Task: estimate the rev-vdW-DF2 result for Pd6Ag2B (Fm-3m) (remark: doubtful).
Answer: density of states within about 0.2 eV of the Fermi energy 0.445 states/eV per atom

Q: What does DFT (PBEsol) give for rhombohedral BeZnS2 (R3m) ((0001) in-plane biaxial strain of -1.6%)?
A: The calculated band-gap energy is 2.48 eV.